According to PBE0@PBE, ordered In₀.₂₅Al₀.₇₅N in P3m1 has a calculated lowest direct band-gap energy E_dir of 3.004 eV.